[harmonic transition-state theory on optB88-vdW//rev-vdW-DF2] reaction Al(EtCp)Cl2* → AlCl2* + (EtCp)* on Al/Co-terminated CoAl(110) (remark: the same calculation in rev-vdW-DF2 missed its lab check on barriers; the program warned about an electronic state): log10 of the rate constant of the forward reaction in s⁻¹ at 200 °C = 7.6, log10 of the rate constant of the forward reaction in s⁻¹ at 300 °C = 8.6, log10 of the rate constant of the forward reaction in s⁻¹ at 400 °C = 9.4, 300 °C reverse rate constant per site at unit coverages, log10(k/s⁻¹) = 9.0, log10 of the reactive sticking coefficient at 300 °C = 0.0
[harmonic transition-state theory on optB88-vdW//rev-vdW-DF2] the reaction CH2CHCH2* → CH2CCH2* + H* on Ru(0001) (remark: the same calculation in rev-vdW-DF2 missed its lab check on barriers): log10 of the rate constant of the forward reaction in s⁻¹ at 200 °C = 10.1, log10 of the rate constant of the forward reaction in s⁻¹ at 300 °C = 10.7, log10 of the rate constant of the forward reaction in s⁻¹ at 400 °C = 11.1, 300 °C reverse rate constant per site at unit coverages, log10(k/s⁻¹) = 8.7
[harmonic transition-state theory on RPBE//rev-vdW-DF2] CH₂* dissociation to CH* + H* at the (211) surface of iridium: log10 of the rate constant of the forward reaction in s⁻¹ at 200 °C = 7.5, log10 of the rate constant of the forward reaction in s⁻¹ at 300 °C = 8.4, log10 of the rate constant of the forward reaction in s⁻¹ at 400 °C = 9.1, 300 °C reverse rate constant per site at unit coverages, log10(k/s⁻¹) = 5.5
[harmonic transition-state theory on rev-vdW-DF2] elementary step cyclo[C(CCH₃)CHCHCHCH]* → cyclo[C(CCH₃)CCHCHCH]* + H* on the Al/Ni-terminated NiAl(110) surface (remark: this method missed its lab check on barriers): log10 of the rate constant of the forward reaction in s⁻¹ at 200 °C = 8.2, log10 of the rate constant of the forward reaction in s⁻¹ at 300 °C = 9.1, log10 of the rate constant of the forward reaction in s⁻¹ at 400 °C = 9.7, 300 °C reverse rate constant per site at unit coverages, log10(k/s⁻¹) = 8.2
[harmonic transition-state theory on rev-vdW-DF2] bond scission of adsorbed SiH₃SiH that gives SiH₃* and SiH* on Si-terminated C54-type TiSi₂(111) (remark: this method missed its lab check on barriers; the saddle has no imaginary mode on a rigid slab): log10 of the rate constant of the forward reaction in s⁻¹ at 200 °C = 8.9, log10 of the rate constant of the forward reaction in s⁻¹ at 300 °C = 9.4, log10 of the rate constant of the forward reaction in s⁻¹ at 400 °C = 9.7, 300 °C reverse rate constant per site at unit coverages, log10(k/s⁻¹) = 9.5
[harmonic transition-state theory on optB88-vdW//rev-vdW-DF2] elementary step Al(C₂H₅)Br₂* + * → Al(C₂H₅)Br* + Br* on Al₃Ta(110) with Al termination (remark: the same calculation in rev-vdW-DF2 missed its lab check on barriers; no saddle was found on the path): log10 of the rate constant of the forward reaction in s⁻¹ at 200 °C = 9.5, log10 of the rate constant of the forward reaction in s⁻¹ at 300 °C = 10.3, log10 of the rate constant of the forward reaction in s⁻¹ at 400 °C = 10.9, log10 of the reactive sticking coefficient at 300 °C = 0.0
[harmonic transition-state theory on RPBE//rev-vdW-DF2] reaction AlH2(EtCp)* → AlH2* + (EtCp)* on Al-terminated RuAl(100): log10 of the rate constant of the forward reaction in s⁻¹ at 200 °C = 4.3, log10 of the rate constant of the forward reaction in s⁻¹ at 300 °C = 5.8, log10 of the rate constant of the forward reaction in s⁻¹ at 400 °C = 6.8, 300 °C reverse rate constant per site at unit coverages, log10(k/s⁻¹) = 6.4, log10 of the reactive sticking coefficient at 300 °C = -0.6
[harmonic transition-state theory on rev-vdW-DF2] *CH₃CH → *CH₃ + *CH on the Al-terminated (110) facet of Al₃Ti (remark: this method missed its lab check on barriers): log10 of the rate constant of the forward reaction in s⁻¹ at 200 °C = -0.7, log10 of the rate constant of the forward reaction in s⁻¹ at 300 °C = 1.7, log10 of the rate constant of the forward reaction in s⁻¹ at 400 °C = 3.4, 300 °C reverse rate constant per site at unit coverages, log10(k/s⁻¹) = 1.3
[harmonic transition-state theory on r²SCAN+rVV10//rev-vdW-DF2] conversion of Al(N(CH₃)₂)3* and RhCl(CO)₂* into Al(N(CH₃)₂)3Cl* and Rh(CO)₂* on aluminum/rhodium-terminated RhAl(110) (remark: the same calculation in rev-vdW-DF2 missed its lab check on barriers): 200 °C forward rate constant per site at unit coverages, log10(k/s⁻¹) = 1.2, 300 °C forward rate constant per site at unit coverages, log10(k/s⁻¹) = 3.3, 400 °C forward rate constant per site at unit coverages, log10(k/s⁻¹) = 4.7, 300 °C reverse rate constant per site at unit coverages, log10(k/s⁻¹) = -0.7
[harmonic transition-state theory on RPBE//rev-vdW-DF2] the reaction Al(CH3)2F* → Al(CH3)F* + CH3* on Al/Ir-terminated IrAl(110): log10 of the rate constant of the forward reaction in s⁻¹ at 200 °C = 11.0, log10 of the rate constant of the forward reaction in s⁻¹ at 300 °C = 11.4, log10 of the rate constant of the forward reaction in s⁻¹ at 400 °C = 11.7, 300 °C reverse rate constant per site at unit coverages, log10(k/s⁻¹) = 7.4, log10 of the reactive sticking coefficient at 300 °C = 0.0
[harmonic transition-state theory on RPBE//rev-vdW-DF2] the reaction SiHOC(CH3)(CHC(CH3)(O))* → acac* + SiH* on Rh(111), acac: acetylacetonate (remark: the saddle has no imaginary mode on a rigid slab): log10 of the rate constant of the forward reaction in s⁻¹ at 200 °C = 5.5, log10 of the rate constant of the forward reaction in s⁻¹ at 300 °C = 6.8, log10 of the rate constant of the forward reaction in s⁻¹ at 400 °C = 7.7, 300 °C reverse rate constant per site at unit coverages, log10(k/s⁻¹) = 8.9
[harmonic transition-state theory on optB88-vdW//rev-vdW-DF2] MoO₂(CH₃)I + H → MoO₂I + CH₄ reaction with all species adsorbed on Mo(110) (remark: the same calculation in rev-vdW-DF2 missed its lab check on barriers; the saddle is only one stage's, and another may be higher; DFT didn't follow the whole path): 200 °C forward rate constant per site at unit coverages, log10(k/s⁻¹) = 6.6, 300 °C forward rate constant per site at unit coverages, log10(k/s⁻¹) = 7.9, 400 °C forward rate constant per site at unit coverages, log10(k/s⁻¹) = 8.9
[harmonic transition-state theory on RPBE//rev-vdW-DF2] elementary step SiH₂OCH₃* + * → SiHOCH₃* + H* on NbSi₂(101̄2) with Si termination (remark: the surface itself rearranges): log10 of the rate constant of the forward reaction in s⁻¹ at 200 °C = 9.8, log10 of the rate constant of the forward reaction in s⁻¹ at 300 °C = 10.5, log10 of the rate constant of the forward reaction in s⁻¹ at 400 °C = 10.9, 300 °C reverse rate constant per site at unit coverages, log10(k/s⁻¹) = 6.7
[harmonic transition-state theory on r²SCAN+rVV10//rev-vdW-DF2] reaction Ti(CH3CH(CH3)O)2(NH)* → Ti(CH3CH(CH3)O)(NH)* + CH3CH(CH3)O* on N/Ti-terminated TiN(100) (remark: the same calculation in rev-vdW-DF2 missed its lab check on barriers): log10 of the rate constant of the forward reaction in s⁻¹ at 200 °C = -4.9, log10 of the rate constant of the forward reaction in s⁻¹ at 300 °C = -1.8, log10 of the rate constant of the forward reaction in s⁻¹ at 400 °C = 0.3, 300 °C reverse rate constant per site at unit coverages, log10(k/s⁻¹) = 7.6
[harmonic transition-state theory on RPBE//rev-vdW-DF2] surface step BHOC(CF₃)(CHC(CF₃)(O))* → BOC(CF₃)(CHC(CF₃)(O))* + H* on the Cu(111) surface: log10 of the rate constant of the forward reaction in s⁻¹ at 200 °C = 13.0, log10 of the rate constant of the forward reaction in s⁻¹ at 300 °C = 13.1, log10 of the rate constant of the forward reaction in s⁻¹ at 400 °C = 13.1, 300 °C reverse rate constant per site at unit coverages, log10(k/s⁻¹) = 5.3
[harmonic transition-state theory on r²SCAN+rVV10//rev-vdW-DF2] *CH₃N(CH₃)CH₂CHN(CH₂)CH₂ → *CH₂CHN(CH₂)CH₂ + *N(CH₃)₂ on the Si-terminated (111) facet of NiSi₂ (remark: the same calculation in rev-vdW-DF2 missed its lab check on barriers): log10 of the rate constant of the forward reaction in s⁻¹ at 200 °C = 2.9, log10 of the rate constant of the forward reaction in s⁻¹ at 300 °C = 4.6, log10 of the rate constant of the forward reaction in s⁻¹ at 400 °C = 5.8, 300 °C reverse rate constant per site at unit coverages, log10(k/s⁻¹) = -5.1
[harmonic transition-state theory on optB88-vdW//rev-vdW-DF2] CHNH₂* -> CNH₂* + H* on γ-TiAl(110) with Al termination (remark: the same calculation in rev-vdW-DF2 missed its lab check on barriers): log10 of the rate constant of the forward reaction in s⁻¹ at 200 °C = 10.9, log10 of the rate constant of the forward reaction in s⁻¹ at 300 °C = 11.4, log10 of the rate constant of the forward reaction in s⁻¹ at 400 °C = 11.7, 300 °C reverse rate constant per site at unit coverages, log10(k/s⁻¹) = 4.7
[harmonic transition-state theory on optB88-vdW//rev-vdW-DF2] surface reaction CH₃C(CH₃)CH₃(ads) → CH₃C(CH₂)CH₃(ads) + H(ads) on the Mo/N-terminated (001) plane of β-Mo₂N (remark: the same calculation in rev-vdW-DF2 missed its lab check on barriers): log10 of the rate constant of the forward reaction in s⁻¹ at 200 °C = 9.4, log10 of the rate constant of the forward reaction in s⁻¹ at 300 °C = 10.1, log10 of the rate constant of the forward reaction in s⁻¹ at 400 °C = 10.6, 300 °C reverse rate constant per site at unit coverages, log10(k/s⁻¹) = 6.2
[harmonic transition-state theory on rev-vdW-DF2] WOBr₃* dissociation to WBr₃* + O* at the (110) surface of tungsten (remark: this method missed its lab check on barriers; a bond is so stretched that an adsorbate may be little more than its pieces; the barrier may be far too high, as the path may not begin at the reactant's lowest pose; no saddle, as the path falls straight to the products; a reactant or product has no intact minimum; further bonds break past the saddle): log10 of the rate constant of the forward reaction in s⁻¹ at 200 °C = 8.0, log10 of the rate constant of the forward reaction in s⁻¹ at 300 °C = 8.8, log10 of the rate constant of the forward reaction in s⁻¹ at 400 °C = 9.3
[harmonic transition-state theory on rev-vdW-DF2] NH₂N* → NHN* + H* on Hf/N-terminated HfN(100) (remark: this method missed its lab check on barriers; the program warned about an electronic state): log10 of the rate constant of the forward reaction in s⁻¹ at 200 °C = 7.3, log10 of the rate constant of the forward reaction in s⁻¹ at 300 °C = 8.3, log10 of the rate constant of the forward reaction in s⁻¹ at 400 °C = 9.1, 300 °C reverse rate constant per site at unit coverages, log10(k/s⁻¹) = 1.8
[harmonic transition-state theory on optB88-vdW//rev-vdW-DF2] splitting of surface-bound MoCl into surface-bound Mo and Cl atoms on (101̄1)-oriented, Si-terminated hexagonal MoSi₂ (remark: the same calculation in rev-vdW-DF2 missed its lab check on barriers): log10 of the rate constant of the forward reaction in s⁻¹ at 200 °C = -1.5, log10 of the rate constant of the forward reaction in s⁻¹ at 300 °C = 0.9, log10 of the rate constant of the forward reaction in s⁻¹ at 400 °C = 2.6, 300 °C reverse rate constant per site at unit coverages, log10(k/s⁻¹) = 7.5
[harmonic transition-state theory on rev-vdW-DF2] dissociation of Al(N(CH₃)₂)2(Me-amd)* into Al(N(CH₃)₂)(Me-amd)* and N(CH₃)₂* on Al/Sc-terminated Al₃Sc(111), Me-amd: N,N'-dimethylacetamidinate (remark: this method missed its lab check on barriers; the barrier may be too low, as DFT didn't follow the whole path): log10 of the rate constant of the forward reaction in s⁻¹ at 200 °C = 9.2, log10 of the rate constant of the forward reaction in s⁻¹ at 300 °C = 9.9, log10 of the rate constant of the forward reaction in s⁻¹ at 400 °C = 10.3, 300 °C reverse rate constant per site at unit coverages, log10(k/s⁻¹) = 4.6, log10 of the reactive sticking coefficient at 300 °C = 0.0
[harmonic transition-state theory on rev-vdW-DF2] dissociation of SiClN(C(CH₃)(NCH₃))(CH₃)* into SiN(C(CH₃)(NCH₃))(CH₃)* and Cl* on Ru/Si-terminated RuSi(110) (CsCl structure) (remark: this method missed its lab check on barriers; the surface itself rearranges): log10 of the rate constant of the forward reaction in s⁻¹ at 200 °C = 2.1, log10 of the rate constant of the forward reaction in s⁻¹ at 300 °C = 4.0, log10 of the rate constant of the forward reaction in s⁻¹ at 400 °C = 5.3
[harmonic transition-state theory on optB88-vdW//rev-vdW-DF2] CH₂N(CH₂)CHCH* → CH₂NCH₂* + C₂H₂* on Ni-terminated δ-Ni₂Si(100) (lattice parameters b < a < c) (remark: the same calculation in rev-vdW-DF2 missed its lab check on barriers): log10 of the rate constant of the forward reaction in s⁻¹ at 200 °C = 3.8, log10 of the rate constant of the forward reaction in s⁻¹ at 300 °C = 5.6, log10 of the rate constant of the forward reaction in s⁻¹ at 400 °C = 6.9, 300 °C reverse rate constant per site at unit coverages, log10(k/s⁻¹) = 4.5